Computed values

| formula | system | method | remark | adsorption energy before reaction (negative if bound) [eV] | reaction energy (from the separated reactants to the product) [eV] | reaction energy (from the separated reactants to the product, at the best site found) [eV] |
|---|---|---|---|---|---|---|
| α-cristobalite SiO2(101) surface with 4.9 single silanols/nm² | etch step (*O)2SiCl2 + HCl(g) → (*O)SiCl3 + *OH (HCl breaking the Si-O back bond; once the site has reacted with 1 HCl), simulation cell of 1.63 nm² | r2SCAN+rVV10 | not checked against measurements | -0.44 | 0.70 | -0.01 |